With r²SCAN, we obtain for Fe4Pt5Zn (P4/mmm) an energy of the cheapest swap of two unlike atoms of 0.24 eV.

With r²SCAN, we obtain for B2 LaCd an energy of the cheapest swap of two unlike atoms of 1.53 eV.

With r²SCAN, we obtain for MnNi3Ga (C2/c) an energy of the cheapest swap of two unlike atoms of 0.20 eV.

With r2SCAN+rVV10, we obtain for Cu2CdGeTe3Se (Cm) an energy of the cheapest swap of two unlike atoms of 0.26 eV.

Calculations on Y2CuTe (Cmcm) with r²SCAN yield an energy of the cheapest swap of two unlike atoms of 1.23 eV.

Calculations on AuAl (Pnma) with r²SCAN yield an energy of the cheapest swap of two unlike atoms of 1.50 eV.

With r²SCAN, we obtain for FeTiTaO6 (P4_2nm) an energy of the cheapest swap of two unlike atoms of 0.06 eV.

Calculations on wurtzite-stannite Cu2HgSiS4 with HSE06 yield an energy of the cheapest swap of two unlike atoms of 0.37 eV.

With r2SCAN+rVV10, we obtain for YPtSb (F-43m) (remark: another defect is cheaper) an energy of the cheapest swap of two unlike atoms of 5.61 eV.

With r2SCAN+rVV10, we obtain for BaSn2P2 (R-3m) an energy of the cheapest swap of two unlike atoms of 1.29 eV.

With r²SCAN, we obtain for ZrCoBi (F-43m) (remark: another defect is cheaper) an energy of the cheapest swap of two unlike atoms of 4.70 eV.

With r²SCAN, we obtain for wurtzite-derived ZnTiN2 an energy of the cheapest swap of two unlike atoms of 0.76 eV.